DFT results

Q: What does PBEsol+DMFT give for a Zn_{Al} center in tetragonal Al2CoFe [No. 123] (1 out of 16)?
A: The maximum dynamically screened moment of a d shell in the paramagnetic state is 0.684 Bohr magnetons and the largest unscreened (instantaneous) d-shell local moment is 1.750 Bohr magnetons.

Q: What does PBEsol+DMFT give for vanadium incorporated on the Si sublattice in β-silicon carbide (3.7% V doping)?
A: The maximum dynamically screened moment of a d shell in the paramagnetic state is 0.998 Bohr magnetons and the largest unscreened (instantaneous) d-shell local moment is 1.812 Bohr magnetons.

Task: estimate the PBEsol+DMFT result for orthorhombic GeMn2 [No. 69].
Answer: maximum dynamically screened moment of a d shell in the paramagnetic state 3.394 Bohr magnetons and largest unscreened (instantaneous) d-shell local moment 3.579 Bohr magnetons

Q: What does PBEsol+DMFT give for monoclinic Au6CrPd2 (001) [No. 12] (t_film = 12.1 Å) (remark: not the ground state)?
A: The maximum dynamically screened moment of a d shell in the paramagnetic state is 4.433 Bohr magnetons and the largest unscreened (instantaneous) d-shell local moment is 4.502 Bohr magnetons.